Calculated properties

GGA-PBEsol run on Ca7MgSi4 in P-43m, No. 215 finished: formation energy = -0.40 eV/atom
GGA-PBEsol run on HfZr2Co3Ni3Ga3 in Imm2, No. 44 finished: formation energy = -0.50 eV/atom
r²SCAN run on LaCd2HgSi in I4mm, No. 107 finished: formation energy = -0.40 eV/atom
HSE06+D3(BJ) run on Hf2SSe2Te in P3m1 finished: formation energy = -1.47 eV/atom
GGA-PBEsol run on Hf3NbCN3 in Immm, No. 71 finished: formation energy = -1.55 eV/atom
GGA-PBEsol run on ZrMoCo4 in F-43m, No. 216 finished: formation energy = -0.13 eV/atom
PET-OMAD-S (machine-learned potential) run on LaTaNbCu2 in I-4m2, No. 119 finished: formation energy = 0.23 eV/atom
MACE-MPA-0+D3(BJ) (machine-learned potential) run on AgGaSTe in Cc, No. 9 finished: formation energy = -0.37 eV/atom